Calculated properties

Calculations on one impact of a neutral 25 eV H atom on bare Si(100), with buckled dimers (p(2×2)) (incident along the normal, on a line that passes 1.79 Å from Si at the top and 0.84 Å from Si 1.4 Å below the top, slab at 0 K) with r²SCAN+rVV10 on r²SCAN geometries (remark: not checked against measurements; the pseudopotentials make the closest collision's repulsion too low; a longer run might end differently; one trajectory, not a mean; too near zero to tell its sign) yield an energy of the relaxed post-impact slab and all outgoing species at rest, relative to the initial slab plus the isolated projectile of 0.17 eV.
With r2SCAN meta-GGA, we obtain for one impact of a neutral 25 eV N atom on clean m-HfO2(-111) (incidence along the surface normal, lateral distance 0.80 Å to the O atom 1.2 Å below the top and 1.59 Å to the Hf atom 1.2 Å below the top, slab temperature 0 K) (remark: not checked against measurements; one trajectory, not a mean) a net reaction energy of the N impact, relaxed slab with N and all ejecta at rest, against the untouched slab and free projectile of -1.62 eV.
With r²SCAN+rVV10 on r²SCAN geometries, we obtain for one impact of a neutral 35 eV Ar atom on Si0.5Ge0.5(100)-2×1 passivated with one chlorine atom per dimer atom (0° incidence, targeted 0.1 Å from the center of the widest gap between the uppermost atoms, passing 1.85 Å from Ge at −1.2 Å and 0.23 Å from Ge at −2.5 Å relative to the top, 0 K slab) (remark: not checked against measurements; the slab is thin for this impact; one trajectory, not a mean) an energy of the relaxed post-impact slab and all outgoing species at rest, relative to the initial slab plus the isolated projectile of 6.90 eV.
Calculations on one impact of a neutral 5 eV O atom on β-Si3N4(0001), bare and reconstructed (normal impact, 0.1 Å off the highest Si site, straight-line path 0.10 Å from an Si 0.6 Å beneath the top and 1.66 Å from an N at the top, slab temperature 0 K) with RPBE on r²SCAN geometries (remark: not checked against measurements; one trajectory, not a mean) yield a net reaction energy of the O impact, relaxed slab with O and all ejecta at rest, against the untouched slab and free projectile of -3.34 eV.